La2AuAl7 (space group P-4m2); r2SCAN meta-GGA; density of states at the Fermi level 0.24 per eV per atom
Pd$_3$Ag$_2$Au$_6$ (space group C2/m, No. 12); r2SCAN meta-GGA; density of states at the Fermi level 0.24 per eV per atom
Y$_4$AsP$_3$ (space group Cmmm, No. 65); r2SCAN meta-GGA; optical absorption per unit volume of a small spherical particle in water between 400 and 700 nm 12 μm²/μm³; optical absorption per unit volume of a small spherical particle in water between 700 and 1350 nm 4.0 μm²/μm³
MnPd9Sb2 (space group P4/mmm); r2SCAN meta-GGA; shortest Pd–Sb bond length 2.77 Å; shortest Mn–Pd bond length 2.78 Å; Pd–Pd nearest-neighbor distance 2.78 Å